At the ωB97M-V//r2SCAN+rVV10 level, an inhibitor layer of aniline (bound by aniline → C6H6N* + H*) on bare amorphous Al₂O₃ substrate (simulation cell cross-section 1.11 nm²) (remark: r2SCAN+rVV10 missed its lab check on layers' densities and losses; one patch of a glass that a learned potential made) shows a saturation uptake per unit area, until sites run out or further molecules gain over 0.7 eV less than the first of 1.8 molecules per nm².
At the optB88-vdW//r2SCAN+rVV10 level, an inhibitor layer of methoxytrimethylsilane (bound by SiMe3(OMe) → SiC4H11O* + ½ H2) on clean W(110) (simulation cell cross-section 1.48 nm²) (remark: r2SCAN+rVV10 missed its lab check on layers' densities and losses; a molecule has in effect broken) shows a saturation uptake per unit area, until sites run out or further molecules gain over 0.9 eV less than the first of 2.7 molecules per nm².
At the ωB97M-V//r2SCAN+rVV10 level, an inhibitor layer of (dimethylamino)trimethylsilane (bound by SiMe3(NMe2) + F* → C2H6N* + SiC3H9F) on a-HfO₂ (F coverage: 6.7 nm⁻²) (simulation cell cross-section 1.19 nm²) (remark: r2SCAN+rVV10 missed its lab check on layers' densities and losses; another form might fill its gaps; one patch of a glass that a learned potential made; the slab has a lower form; this layer may not form) shows a saturation uptake per unit area, until sites run out or further molecules gain over 0.8 eV less than the first of 2.5 molecules per nm².
At the r2SCAN+rVV10 level, an inhibitor layer of butylphosphonic acid (bound by BuPO3H2 + OH* → PC4H10O3* + H2O) on OH-covered Cu₂O(100) (5.6 bridging OH per nm²), a model for native Cu oxide (simulation cell cross-section 1.43 nm²) (remark: this method missed its lab check on layers' densities and losses) shows a saturation uptake per unit area, until sites run out or further molecules gain over 1.0 eV less than the first of 5.6 molecules per nm².